{"formula": "a-InGaZnO4 (cooling rate 3 K/ps)", "case": "Zn atom (bonded to 4 O; 3.95 Å from the defect) at an O vacancy (charge 0; the missing O was bonded to 2 In, 1 Ga and 1 Zn; nearest metals Ga at 1.5 Å, Zn at 1.8 Å, In at 2.0 Å, In at 2.5 Å and Zn at 3.3 Å)", "xc": "LAK on r²SCAN geometries", "remark": "such values missed their lab check; a learned potential made the glass", "⁶⁷Zn C_Q [MHz]": -17.0}